| compound | symmetry | system | theory | remark | isotropic ⁶⁹Ga hyperfine coupling a [MHz] | axial ⁶⁹Ga hyperfine coupling b (A∥ = a + 2b) [MHz] |
|---|---|---|---|---|---|---|
| wurtzite GaN | P63mc | Sn on Ga's site next to a vacancy of N, charge +1, spin 1/2, about C1 symmetry, nucleus: Ga with 3 N at 1.90 to 1.93 Å, 3.24 Å from the atom with the most spin | HSE06 | the isotropic part lacks core polarization | 399 | 28.5 |